Simulation summary

HSE06 hybrid DFT gives the complex formed by oxygen replacing nitrogen and a boron vacancy defect in h-BN (space group P6_3/mmc, #194) (at the measured lattice, charge -1, spin 1/2, about C2v symmetry, nucleus: B with 3 N at 1.39 to 1.47 Å, 1.39 Å from the atom with the most spin, mean of 2 alike) (remark: in a test radical the isotropic part was over 25% off the all-electron value) a ¹¹B isotropic HFCC of -8.40 MHz and a dipolar hyperfine coupling T of ¹¹B (A∥ = a_iso + 2T) of 3.33 MHz.

PBEsol on HSE06 geometries predicts that the complex formed by boron replacing gallium and iron replacing gallium in Ga1 N1 (charge -1, spin 2, about C1 symmetry, nucleus: B with 4 N at 1.59 to 1.70 Å, part of the defect, 3.13 Å from the atom with the most spin) has a ¹¹B isotropic HFCC of 0.47 MHz, a dipolar hyperfine coupling T of ¹¹B (A∥ = a_iso + 2T) of 0.75 MHz, a boron-11 quadrupole coupling constant (QCC) of -0.66 MHz and a spin density integrated over the atom's Voronoi cell of 0.006 electrons.

PBEsol on HSE06 geometries gives B on Si's site next to S on O's site in α-quartz SiO2 (space group P3221) (charge +2, spin 1/2, about C1 symmetry, nucleus: B with 3 O at 1.32 to 1.52 Å, part of the defect, 3.53 Å from the atom with the most spin) a ¹¹B isotropic HFCC of -0.58 MHz, a dipolar hyperfine coupling T of ¹¹B (A∥ = a_iso + 2T) of 0.58 MHz, a boron-11 quadrupole coupling constant (QCC) of 2.76 MHz and a spin density integrated over the atom's Voronoi cell of 0.000 electrons.

HSE06 hybrid DFT predicts that B on Mg's site next to a vacancy of O in MgO (space group Fm-3m) (charge 0, spin 1/2, about Cs symmetry, nucleus: B with 2 O at 1.50 Å and 3 Mg at 2.48 to 2.51 Å, part of the defect and with the most spin) (remark: in a test radical the isotropic part was over 25% off the all-electron value) has a ¹¹B isotropic HFCC of 601 MHz and a dipolar hyperfine coupling T of ¹¹B (A∥ = a_iso + 2T) of 30.6 MHz.

r²SCAN on HSE06 geometries predicts that the complex formed by boron replacing aluminum and boron replacing aluminum in Al1 N1 (charge +1, spin 1/2, about C1 symmetry, nucleus: B with 4 N at 1.60 to 1.66 Å, part of the defect, 1.6 Å from the atom with the most spin) (remark: in a test radical the isotropic part was over 25% off the all-electron value) has a ¹¹B isotropic HFCC of -26.4 MHz and a dipolar hyperfine coupling T of ¹¹B (A∥ = a_iso + 2T) of 2.38 MHz.

PBEsol on HSE06 geometries predicts that the complex formed by boron replacing silicon and a silicon-on-hafnium antisite defect in zircon-type HfSiO4 (charge 0, spin 1/2, about C1 symmetry, nucleus: B with 3 O at 1.38 to 1.39 Å, part of the defect, 3.07 Å from the atom with the most spin) (remark: a lower, rearranged state exists) has a ¹¹B isotropic HFCC of -0.09 MHz, a dipolar hyperfine coupling T of ¹¹B (A∥ = a_iso + 2T) of 0.62 MHz, a boron-11 quadrupole coupling constant (QCC) of 3.12 MHz and a spin density integrated over the atom's Voronoi cell of 0.001 electrons.

DD-PBE0 on HSE06 geometries gives the complex formed by boron replacing silicon and boron replacing silicon in N2 O1 Si2 (space group Cmc2_1, #36) (charge -1, spin 1/2, about C1 symmetry, nucleus: B with 1 O at 1.46 Å and 3 N at 1.55 to 1.68 Å, part of the defect, 1.68 Å from the atom with the most spin) a ¹¹B isotropic HFCC of -15.8 MHz, a dipolar hyperfine coupling T of ¹¹B (A∥ = a_iso + 2T) of 2.05 MHz, a boron-11 quadrupole coupling constant (QCC) of 0.83 MHz and a spin density integrated over the atom's Voronoi cell of -0.011 electrons.

r²SCAN on HSE06 geometries predicts that the complex formed by boron replacing carbon and gallium replacing silicon in 4H-SiC (space group P6_3mc, #186) (4H polytype, charge -1, spin 1/2, on the hexagonal site of Si and the quasi-cubic site of C, about Cs symmetry, nucleus: B with 3 Si at 1.91 Å and 1 Ga at 2.12 Å, part of the defect and with the most spin) (remark: in a test radical the isotropic part was over 25% off the all-electron value) has a ¹¹B isotropic HFCC of 40.3 MHz and a dipolar hyperfine coupling T of ¹¹B (A∥ = a_iso + 2T) of 28.0 MHz.